Calculated properties

We ran rev-vdW-DF2 on a hexagonal WSi2(0001) slab (11.1 Å film) and found that its work function is 4.60 eV. In the lab, WSi2 (I4/mmm) shows a work function of 4.62 eV.
We ran WC on a NaCl-type SnSe(001) slab (9.0 Å film) (remark: doubtful: it includes the strain energy of another functional's geometry) and found that its surface energy is 0.30 J/m².
When the titanium palladium silicide TiPdSi2 (P21/m) is calculated with PET-MAD-S 1.6 (machine-learned potential), the shear modulus (Hill average) is 31.70 GPa and the Young's modulus (Hill average) is 87.61 GPa.
We ran hybrid DFT (HSE06) on a sheet of MoS2 and found that its calculated band gap is 2.17 eV.
When an O_i^{×} center in δ-WC (36-atom cell, C-rich) is calculated with DFT-PBEsol, the formation energy is 3.30 eV.
When the (100) surface of MgSiO3 (C2/m) (15.6 Å film) is calculated with rigid-ion Morse (force field), the surface energy is 1.23 J/m².
We ran MACE-MPA-0 (machine-learned potential) on a V_Cs^{×} center in cesium mercury fluoride CsHgF3 (P4/mmm) (under -1.2% of biaxial strain in the (001) plane, 30-atom cell, from the pure elements) and found that its formation energy is 4.61 eV.
When an Ir_Y^{×} center in cubic Laves phase YIr2 (24-atom cell) is calculated with DFT (LDA), the density of states within about 0.4 eV of the Fermi level is 0.882 states/eV per atom.